First-principles data

formula, space group, system, theory, remark, result, experimental value
InAl4P5, R3m, -, PET-OMat-S (machine-learned potential), without LO-TO splitting, highest zone-center phonon 462 cm-1, -
tetragonal Al3MnRh2, P4/mmm, "biaxial ε∥ = +3%, (110) plane", DFT-LDA, -, density of states within about 0.2 eV of the Fermi level 0.341 states/eV per atom; spin polarisation near the Fermi level -10.80 %; largest spin moment on one atom 2.333 μB, -
tetragonal AlInSb2, P-4m2, -, DFT (PBEsol), -, volume 31.6 Å³/atom, -
monoclinic Ca3Hg2P4, C2/m, using the Ca3Zn2P4 cell parameters, r²SCAN+D3(BJ)-ATM, -, density of states within about 0.2 eV of the Fermi level 0.078 states/eV per atom, -
YFe2GeSi, I4mm, +1.5% biaxial strain in the (001) plane, DFT (PBEsol), -, strain normal to the (001) plane -1.514 %, -
tetragonal Ag3ScY2, P4/mmm, using the Y2ScCu3 cell parameters, r2SCAN meta-GGA, -, "resistivity times mean free path, ρλ (along c) 12.88 10⁻¹⁶ Ω m²", -
tetragonal AsNaOSr2, P4/mmm, -, SevenNet-l3i5+D3(BJ) (machine-learned potential), without LO-TO splitting, highest zone-center phonon 389 cm-1, -
GeSb2Te4, R3m, +1% biaxial strain in the (0001) plane, rVV10, -, "energy relative to the unstrained cell 1.370 meV/atom; mean in-plane stress, positive in tension 0.654 GPa", -
tetragonal Ba2CuNRu, P4/mmm, -, MACE-MPA-0 (machine-learned potential), -, formation energy -0.10 eV/atom, -
YNiHgGe2, I-4m2, +1.5% biaxial strain in the (001) plane, r²SCAN-L, -, "density of states within about 0.2 eV of the Fermi level 0.273 states/eV per atom; energy relative to the unstrained cell 3.354 meV/atom; mean in-plane stress, positive in tension 1.697 GPa", -
tetragonal AgLa2Y, P4/mmm, -, r2SCAN meta-GGA, -, bulk modulus 36 GPa, -
Ca4BiTe2Br, I4/mmm, -, r²SCAN+D4, -, volume 31.9 Å³/atom, -
rhombohedral Ba3O8V2, R-3m, -, r2SCAN meta-GGA, -, formation energy -3.15 eV/atom, -
Sc2TiAl, Fm-3m, -, DFT (PBEsol), -, magnetic moment 0.68 μB/atom, -
wurtzite BeS, -, "biaxial ε∥ = -1%, (0001) plane", PBEsol+D3, -, computed band gap 4.71 eV, unstrained BeS (F-43m): band gap = 5.5 eV
CaMn2O8, P-3m1, -, optB86b-vdW+U, -, electron effective mass 1.83 m_e, -